Calculated properties

Task: estimate the r²SCAN+rVV10 result for the (101) Rb5PdO2Te surface (P4/mmm).
Answer: ionization potential 1.45 eV

Q: What does r²SCAN+rVV10 give for the (110) PdO2 surface (Pbcn)?
A: The ionization potential is 7.32 eV.

Q: What does r2SCAN meta-GGA give for the (110) SiTe2 surface (Ibam)?
A: The ionization potential is 5.24 eV.

Task: estimate the r2SCAN meta-GGA result for the (011) surface of Y2Sc2Te2Se3S2 (P-1).
Answer: ionization potential 5.50 eV

Q: What does r2SCAN meta-GGA give for the (100) Al3Te5 surface (Pmma)?
A: The ionization potential is 4.84 eV.

Q: What does r2SCAN meta-GGA give for the (11-20) AgNbO3 surface (R3c)?
A: The ionization potential is 6.38 eV.

Q: What does r2SCAN meta-GGA give for the (100) cristobalite-type PON surface (I2_12_12_1)?
A: The ionization potential is 8.72 eV.

Q: What does r2SCAN meta-GGA give for the (100) surface of Mg2AsN3 (Cmc21)?
A: The ionization potential is 4.50 eV.

Task: estimate the r2SCAN meta-GGA result for the (100) Ca2LaTaO6 surface (P2_1).
Answer: ionization potential 5.75 eV

Q: What does r2SCAN meta-GGA give for the (110) AuSi2P3 surface (Cmc2_1)?
A: The ionization potential is 5.55 eV.

Task: estimate the r²SCAN+rVV10 result for the (010) RhIrS3 surface (Pca2_1).
Answer: ionization potential 5.31 eV

Task: estimate the r²SCAN+rVV10 result for the (0001) NaBeP surface (P6_3/mmc).
Answer: ionization potential 1.74 eV

Q: What does r2SCAN meta-GGA give for the (150) Zn2Ga2O5 surface (Imm2)?
A: The ionization potential is 7.30 eV.

Task: estimate the r²SCAN+rVV10 result for the (0001) Bi2S3 surface (R-3m).
Answer: ionization potential 6.39 eV

Q: What does r²SCAN+rVV10 give for the (100) sulvanite-type Cu3TaTe4 surface?
A: The ionization potential is 4.54 eV.

Q: What does r²SCAN+rVV10 give for the (0001) Zr(SeO3)2 surface (R-3)?
A: The ionization potential is 6.05 eV.

Q: What does r2SCAN meta-GGA give for the (112) Ti2Co2SnSe surface (P-4m2) (spin-paired calculation)?
A: The ionization potential is 4.29 eV.

Q: What does r²SCAN+rVV10 give for the (010) InGeP surface (Pmn2_1)?
A: The ionization potential is 5.00 eV.

Q: What does r2SCAN meta-GGA give for the (0001) surface of MoO2F2 (R32)?
A: The ionization potential is 9.63 eV.

Task: estimate the r2SCAN meta-GGA result for the (10-1) Rb3ReO5 surface (P2_1).
Answer: ionization potential 3.80 eV

Experimentally, GaN (P63mc) has an ionisation energy of 7.5 eV (p-type; sum of electron affinity and band gap).
Q: What does r2SCAN meta-GGA give for the (110) GaN surface (Pm-3n)?
A: The ionization potential is 5.75 eV.

Q: What does DFT (PBEsol) give for the (10-10) Cs2GeO3 surface (P6_3)?
A: The ionization potential is 3.20 eV.

Task: estimate the r²SCAN+U result for the (100) Cu3Ta7O19 surface (C2).
Answer: ionization potential 6.32 eV

Task: estimate the r2SCAN meta-GGA result for the (100) pyrite-type SiN2 surface.
Answer: ionization potential 6.10 eV